Compound & Space group & System & Theory & Remark & Result \\
\hline
PtIr2Al6 & Pmmm & -0.5% biaxial strain in the (001) plane & PET-OMAD-S (machine-learned potential) & - & energy relative to the unstrained cell 0.958 meV/atom; mean in-plane stress, positive in tension -1.835 GPa \\
W3MoS2Se6 & #156 & -3% [1-100] uniaxial strain, lateral dimensions fixed & GFN1-xTB (tight binding) & - & energy relative to the unstrained cell 9.761 meV/atom; uniaxial stress, positive in tension -5.859 GPa \\
TaAg3 & Pm-3m & -3% uniaxial strain along [111] & EAM (force field) & - & energy relative to the unstrained cell 8.570 meV/atom; uniaxial stress, positive in tension -5.463 GPa \\
LiNbO3 & #12 & -2.25% (010) biaxial strain, out-of-plane dimension fixed & CHGNet 0.3.0+D3(BJ) (machine-learned potential) & - & energy relative to the unstrained cell 2.915 meV/atom; mean in-plane stress, positive in tension -1.748 GPa \\
TiMoSe4 & #187 & -0.75% uniaxial strain parallel to [0001] & PBE+D3(BJ) & - & energy relative to the unstrained cell 0.211 meV/atom; uniaxial stress, positive in tension -0.440 GPa \\
geikielite (MgTiO3) & - & biaxially strained by -1% in the (0001) plane & rigid-ion Morse (force field) & - & energy relative to the unstrained cell 2.668 meV/atom; mean in-plane stress, positive in tension -4.113 GPa \\
Al2B3N5 & #8 & biaxially strained by -1.5% in the (001) plane & PET-OMat-S (machine-learned potential) & - & energy relative to the unstrained cell 6.520 meV/atom; mean in-plane stress, positive in tension -8.008 GPa \\
Ti3Al5 & #47 & biaxially strained by +1.5% in the (001) plane & EAM (force field) & - & energy relative to the unstrained cell 3.674 meV/atom; mean in-plane stress, positive in tension 2.251 GPa \\
Li2SnN2 & #164 & +1.5% uniaxial strain parallel to [0001] & DFT-PBEsol & - & energy relative to the unstrained cell 1.060 meV/atom \\
TiGeO4 & #65 & biaxially strained by -1% in the (100) plane & DFT-PBE & - & energy relative to the unstrained cell 3.867 meV/atom; mean in-plane stress, positive in tension -5.728 GPa \\
Mg4H7F & Amm2 & -0.5% uniaxial strain along [010] & DFT-PBEsol & - & energy relative to the unstrained cell 0.119 meV/atom; uniaxial stress, positive in tension -0.504 GPa \\
HMnO2 & #14 & +1.5% uniaxial strain parallel to [100] & PET-OMat-S (machine-learned potential) & - & energy relative to the unstrained cell 0.880 meV/atom; uniaxial stress, positive in tension 2.193 GPa \\
Ti2NiCu & P21/m & +1.5% uniaxial strain along [001], other dimensions held & EAM (force field) & - & energy relative to the unstrained cell 1.760 meV/atom; uniaxial stress, positive in tension 2.539 GPa \\
Na2ClBr & #166 & biaxially strained by -1% in the (10-10) plane & DFT-PBE & - & energy relative to the unstrained cell 0.926 meV/atom; mean in-plane stress, positive in tension -0.426 GPa \\
WTi2 & I4/mmm & +0.75% biaxial strain in the (001) plane & PET-OMAD-S (machine-learned potential) & - & energy relative to the unstrained cell 0.614 meV/atom; mean in-plane stress, positive in tension 0.803 GPa \\
ZrTiO4 & Pmn21 & +2% biaxial strain in the (001) plane & DFT-PBE & - & energy relative to the unstrained cell 4.255 meV/atom; mean in-plane stress, positive in tension 1.736 GPa \\
Fe4CoNi & Amm2 & +0.75% shear strain between [010] and [100] & MACE-MPA-0 (machine-learned potential) & - & energy relative to the unstrained cell 0.269 meV/atom; shear stress 0.974 GPa \\
ZnMnTe2 & #47 & +2.25% (010) biaxial strain, out-of-plane dimension fixed & DFT-PBEsol & doubtful & energy relative to the unstrained cell 9.038 meV/atom \\
InGaP2 & #156 & biaxially strained by -3% in the (0001) plane & GFN1-xTB (tight binding) & - & energy relative to the unstrained cell 19.79 meV/atom; mean in-plane stress, positive in tension -4.550 GPa \\
BaPbO3 & #74 & +1% uniaxial strain parallel to [100] & PET-OMAD-S (machine-learned potential) & - & energy relative to the unstrained cell 0.650 meV/atom; uniaxial stress, positive in tension 1.322 GPa \\
Sr3SnTi2O9 & Cmmm & +1.6% biaxial strain in the (001) plane & MACE-MPA-0 (machine-learned potential) & - & energy relative to the unstrained cell 6.431 meV/atom; mean in-plane stress, positive in tension 4.859 GPa \\
In5PSb4 & R3m & +2.25% shear strain between [0001] and [1-100] & DFT-PBE & - & energy relative to the unstrained cell 0.974 meV/atom; shear stress 0.400 GPa \\
In5P2As3 & Imm2 & +0.75% biaxial strain in the (010) plane & GFN1-xTB (tight binding) & - & energy relative to the unstrained cell 0.821 meV/atom; mean in-plane stress, positive in tension 0.641 GPa \\
SnGe7Si2 & #160 & biaxially strained by +1.5% in the (0001) plane & PET-OMat-S (machine-learned potential) & - & energy relative to the unstrained cell 4.441 meV/atom; mean in-plane stress, positive in tension 1.906 GPa \\